Computed values

compound, space group, case, method, remark, result
In-Zn-O in the amorphous phase (In:Zn at. ratio 1:1), -, "H atom (neighbours Zn at 1.76 Å (which has 4 O), Zn at 1.83 Å (4 O); nearest O at 2.39 and 2.43 Å) with the most spin in its sphere at interstitial H (charge 0; as H on metal; nearest metals Zn at 1.8 Å, Zn at 1.8 Å, In at 2.9 Å, In at 3.0 Å and Zn at 3.2 Å)", HSE06 on r2SCAN geometries, a learned potential made the glass; the structure isn't a minimum in HSE06; this form is never the stable one in HSE06, s-orbital spin population in the atom's PAW sphere 0.227 electrons
Si_2O≡Si dangling bond near the Si(001)/SiO2 interface, -, "1.2 Å into the Si from interface 1, total charge 0, reaction: Si-H + H′2 → Si-H′ + HH′", r2SCAN+rVV10, one path at one site in one model; the same calculation in HSE06 missed its lab check, reactant-state energy measured from the neutral passivated site and a gas-phase H2 molecule at infinite separation -0.11 eV; saddle-point energy measured from the neutral passivated site and a gas-phase H2 molecule at infinite separation 1.95 eV; final-state energy relative to the isolated neutral passivated site and gas-phase H2 0.50 eV
gas-phase unimolecular decomposition of the RhBr2 cation to RhBr + Br⁺, -, -, ωB97M-V//ωB97X-D3(BJ), not checked against measurements; a ground state's spin is unsure, energy change on dissociation at 0 K 4.41 eV
cubic germanium, Fd-3m, "in shear on (001) along [100], other stresses relaxed", DFT-PBEsol, -, true stress in shear at 21% strain 8.45 GPa; true stress in shear at 22.8% strain 8.34 GPa; true stress in shear at 24.5% strain 8.07 GPa
gas-phase reaction Mn(triaz)2 → Mn(triaz) + triaz, -, "triaz: 1,3-diisopropyltriazenido", PBE0-D3(BJ), -, "r(Mn-N), leaving ligand, reactant geometry 2.100 Å; sum of Wiberg-Mayer bond orders to the leaving ligand 0.67; Bader charge of the leaving ligand in the reactant -0.70 e; ΔE_elec for dissociation into unrelaxed fragments 407 kJ mol⁻¹"
clean W(100), -, "one impact of a neutral 15 eV He atom, incident along the normal, on a line that passes 1.16 Å from W at the top and 1.63 Å from W at the top, slab at 0 K", r2SCAN molecular dynamics, "one trajectory, not a mean", "max. He depth relative to the highest host atom (positive below, negative above) 0.66 Å; distance of closest approach between the projectile and any W atom 1.23 Å; largest recoil energy imparted to any one tungsten atom of the target 2.12 eV"
gaseous SnH(vinyl), -, name: hydrido(vinyl)tin, B2GP-PLYP-D3(BJ)//ωB97X-D3(BJ), not checked against measurements, vertical ionization potential 8.45 eV; first adiabatic ionization energy (cation relaxes to a rearranged structure) 6.53 eV; vertical electron affinity (VEA) 0.93 eV; adiabatic electron affinity Eea 1.03 eV; first VDE of the corresponding monoanion 1.01 eV
amorphous HfO2 with 6.7 OH per nm², -, "reaction O-[C3H9Si]* + MoCl5 → O-MoCl4* + [C3H9Si]Cl at a full inhibitor layer of (dimethylamino)trimethylsilane (bound by SiMe3(NMe2) + H* → SiC3H9* + C2H7N; 2.5 per nm²), less one molecule per cell,, 1.19 nm² cell, gas at 10 Pa", transition-state theory on r2SCAN+rVV10, not checked against measurements; one patch of a glass that a learned potential made; other bonds change too; with estimated vibrations, "base-10 logarithm of the Arrhenius A factor for reaction from the adsorbed precursor state in s⁻¹ at 400 °C 13.2; common logarithm of the forward reaction rate coefficient (per second, from the adsorbed state) at 400 °C -5.3"
gas-phase HfF3(NH2) fragmenting into HfF2(NH2) and atomic fluorine, -, -, CCSD(T)//ωB97X-D3(BJ), not checked against measurements, BDE(0 K) 6.93 eV
Si at the Σ5 (210)[001] symmetric tilt grain boundary in fcc Rh, -, "substituting for Rh, 6.19 solute atoms per nm²", r2SCAN + Landauer transport, this method missed its lab check on pure metals' clean boundaries; the solute changed the boundary's structure; may not be converged, solute-induced increase in specific grain boundary resistance 0.185 fΩ m²; areal resistance 0.494 fΩ m²; R̄ 53.8 %; specific Landauer conductance (per unit area) 1.089 ×10¹⁵ S/m²
InGaZnO4 in the amorphous state, -, "14 O atoms (those within 4 Å of the defect) at an O vacancy (charge +2; the missing O was bonded to 1 In, 1 Ga and 2 Zn; nearest metals Ga at 2.0 Å, Zn at 2.1 Å, Zn at 2.2 Å, In at 2.4 Å and Ga at 3.5 Å)", DFT (r2SCAN), "not checked against measurements; a learned potential made the glass; without the cell's charged background, about 0.2 eV higher per unit of positive charge", average defect-induced change in the initial-state O 1s binding energy of the same atoms 0.33 eV
"high-Σ asymmetric grain boundary in fcc Cu (Σ75, 52.2°, planes (3 -4 0)/(2 -11 10)) with interstitial H", -, "site ranked 18 of 151 from the most stable by a learned potential, 1.04 solute atoms per nm²", LAK + Landauer transport, the same calculation in r2SCAN missed its lab check on pure metals' clean boundaries; may depend on the cell's size, solute-induced increase in specific grain boundary resistance 0.017 fΩ m²; areal resistance 0.219 fΩ m²; R̄ 20.3 %; specific Landauer conductance (per unit area) 0.9293 ×10¹⁵ S/m²